Relaxed structures from a DFT study of the gas-phase protolysis ScCp3 + N2H4 → Sc(NH2NH)Cp2 + CpH

They can include metastable forms and fragments. Learned potentials proposed many of the starting structures.

The reactants' complex (15 C, 19 H, 2 N and 1 Sc atoms, singlet), relaxed in ωB97X-D3(BJ):
37
pbc="F F F"
Sc 0.202 -0.366 0.511
C 2.097 -1.939 0.793
H 2.751 -1.847 1.657
C 2.296 -1.316 -0.46
H 3.109 -0.639 -0.723
C 1.239 -1.711 -1.314
H 1.11 -1.419 -2.354
C 0.38 -2.571 -0.588
H -0.531 -3.035 -0.967
C 0.91 -2.713 0.717
H 0.487 -3.318 1.52
C -0.643 -0.765 2.808
H -1.041 -1.746 3.068
C 0.7 -0.342 2.963
H 1.516 -0.942 3.36
C 0.793 0.993 2.515
H 1.702 1.599 2.505
C -0.5 1.409 2.103
H -0.769 2.387 1.703
C -1.386 0.325 2.294
H -2.451 0.318 2.068
C -2.019 1.933 -1.777
H -2.221 2.993 -1.949
C -1.484 1.013 -2.739
H -1.201 1.256 -3.766
C -1.413 -0.243 -2.147
H -1.12 -1.167 -2.646
C -1.844 -0.129 -0.775
H -2.232 -0.975 -0.188
C -2.279 1.234 -0.601
H -2.742 1.653 0.293
N 0.872 1.526 -0.611
H -0.072 1.885 -0.82
H 1.316 2.166 0.036
N 1.68 1.499 -1.797
H 1.359 0.695 -2.324
H 1.431 2.304 -2.366

An intermediate (15 C, 19 H, 2 N and 1 Sc atoms, singlet), relaxed in ωB97X-D3(BJ):
37
pbc="F F F"
Sc 0.579 -0.465 1.03
C 3.014 -0.508 1.098
H 3.517 -0.992 1.935
C 2.615 0.852 1.038
H 2.771 1.6 1.817
C 2.002 1.072 -0.223
H 1.581 2.009 -0.588
C 2.005 -0.152 -0.932
H 1.587 -0.303 -1.927
C 2.625 -1.133 -0.112
H 2.781 -2.181 -0.372
C -0.555 -2.202 2.355
H -0.928 -3.1 1.859
C 0.744 -2.028 2.893
H 1.544 -2.769 2.89
C 0.817 -0.722 3.446
H 1.685 -0.282 3.937
C -0.431 -0.088 3.238
H -0.694 0.927 3.538
C -1.279 -1.003 2.565
H -2.313 -0.816 2.271
C -2.407 0.374 -3.029
H -3.127 -0.421 -3.247
C -2.707 1.634 -2.469
H -3.7 1.982 -2.168
C -1.508 2.389 -2.41
H -1.413 3.422 -2.062
C -0.458 1.583 -2.914
H 0.579 1.898 -3.063
C -1.014 0.332 -3.306
H -0.486 -0.465 -3.84
N -0.936 -0.83 -0.538
H -0.855 -0.761 -1.567
H -1.807 -1.311 -0.343
N -1.025 0.541 -0.077
H -1.979 0.769 0.179
H -0.823 1.145 -0.902
